r2SCAN+rVV10 predicts that CsMn2TlSb2 (P4mm) has a ΔEf of -0.4 eV/atom.
r2SCAN+rVV10 predicts that monoclinic Ti3AuSb5 (P21/m, monoclinic) has a ΔEf of -0.4 eV/atom.
r2SCAN predicts that hexagonal CrFeAs (P-62m, hexagonal) has a ΔEf of -0.1 eV/atom.
r2SCAN+U+rVV10 gives triclinic YBiCoO6 (P-1, triclinic) a ΔEf of -1.8 eV/atom.
r2SCAN predicts that orthorhombic LuFe2SiC (Cmcm, orthorhombic) has a ΔEf of -0.5 eV/atom.
r2SCAN predicts that TiTa2AgZnSn2Ge (P4) has a ΔEf of -0.1 eV/atom.
r2SCAN+rVV10 predicts that ScSbF6 (P21) has a ΔEf of -3.4 eV/atom.
r2SCAN+rVV10 predicts that BiSnGeO5 (Pnn2) has a ΔEf of -1.6 eV/atom.
r2SCAN gives tetragonal Fe5Co2Al7 (P4/mmm, tetragonal) a ΔEf of -0.3 eV/atom.
r2SCAN+U predicts that monoclinic Ca3Mn2Si4O14 (C2/c, monoclinic) has a ΔEf of -3.0 eV/atom.
r2SCAN predicts that rhombohedral Ca2ZrO3 (R-3, rhombohedral) has a ΔEf of -3.0 eV/atom.
r2SCAN+rVV10 predicts that trigonal TbSn3Bi5 (P3m1, trigonal) has a ΔEf of -0.1 eV/atom.
r2SCAN predicts that tetragonal zinc molybdate (I-4, tetragonal) (without spin polarization) has a ΔEf of -1.9 eV/atom. Measurements on ZnMoO4 (P-1) find a formation enthalpy of -1139.7 kJ/mol, or -1.9687 eV/atom.
r2SCAN+rVV10 predicts that hexagonal SmAlSF4 (P63/mmc, hexagonal) has a ΔEf of -3.4 eV/atom.
r2SCAN predicts that rhombohedral Ni3Pd2 (R-3m, rhombohedral) has a ΔEf of 0.1 eV/atom.
r2SCAN+U predicts that CdMn2UO6 (Ibca) has a ΔEf of -2.4 eV/atom.
r2SCAN gives NaGaAl2As2Se2 (P-4m2) a ΔEf of -0.8 eV/atom.
r2SCAN gives monoclinic BaCu3SbO5 (P2/c, monoclinic) a ΔEf of -1.4 eV/atom.
r2SCAN+rVV10 predicts that monoclinic LaMg2AsS5 (Cc, monoclinic) has a ΔEf of -1.5 eV/atom.
r2SCAN+rVV10 predicts that orthorhombic Sn2IrO6 (Cmmm, orthorhombic) has a ΔEf of -1.6 eV/atom.
r2SCAN gives cubic CsBaAs (F-43m, cubic) a ΔEf of -0.8 eV/atom.
r2SCAN+rVV10 predicts that triclinic YMoSe3 (P-1, triclinic) has a ΔEf of -1.3 eV/atom.
r2SCAN gives MgGa4O2 (C2/m) (no spin) a ΔEf of -1.1 eV/atom.
r2SCAN+rVV10 gives monoclinic Ni3CuGe3Si (Pm, monoclinic) a ΔEf of -0.2 eV/atom.
r2SCAN predicts that monoclinic YAl3O6 (Pc, monoclinic) has a ΔEf of -3.3 eV/atom.
r2SCAN+rVV10 predicts that cubic SbTe3 (Im-3m, cubic) has a ΔEf of 0.0 eV/atom.
r2SCAN predicts that hexagonal ScAu2Al (P63/mmc, hexagonal) has a ΔEf of -0.8 eV/atom.
r2SCAN predicts that monoclinic LiAg2VO4 (P2/c, monoclinic) has a ΔEf of -1.7 eV/atom.
r2SCAN predicts that CaScCF (Pnma) has a ΔEf of -1.8 eV/atom.
r2SCAN predicts that rhombohedral HfFe3 (R-3m, rhombohedral) has a ΔEf of -0.2 eV/atom.
r2SCAN+rVV10 predicts that orthorhombic Pt2Se (P212121, orthorhombic) (without spin polarization) has a ΔEf of -0.1 eV/atom.
r2SCAN predicts that gold(I) oxide in the cuprite structure (without spin polarization) has a ΔEf of 0.1 eV/atom.